Simulation summary

Crystal; Case; Method; Shortest Mg-Mg distance within the cluster [Å]; Shortest distance to a surface W atom [Å]; Net Bader charge on the cluster [e]; Net Hirshfeld spin moment on the cluster [μB]; Adhesion energy against the free cluster frozen in this shape (positive if bound) [eV]
a 4-atom Mg cluster on bare WC(0001), ending in W; lowest flat-lying form; r2SCAN+rVV10; 2.89; 2.82; 4.00; 0.0; 7.87